Computed values

Calculations on Zn₂TiGeO₆ (R3, no. 146) with PBEsol+U (remark: doubtful) yield a hole effective mass mh* harmonically averaged over directions of 1.311 m0.
Calculations on WMoS₂Se₂ (P6̄m2, no. 187) with GFN1-xTB (tight binding) (remark: doubtful: it relaxed to a cell whose proportions differ from the given one's by over 8%) yield a hole effective mass mh* harmonically averaged over directions of 1.087 m0, a Voigt–Reuss–Hill shear modulus of 33.15 GPa, an isotropic Young's modulus in the Voigt–Reuss–Hill (VRH) scheme of 82.93 GPa, a stiffness matrix element C11 of 166.2 GPa and a stiffness matrix element C12 of 30.85 GPa.
With PBE, we obtain for Zr₂TiSiO₈ (Cmm2, no. 35) a hole effective mass mh* harmonically averaged over directions of 2.451 m0.
With PBEsol, we obtain for In₅AlP₆ (P4̄m2, no. 115) (at 3 GPa) a hole effective mass mh* harmonically averaged over directions of 0.190 m0.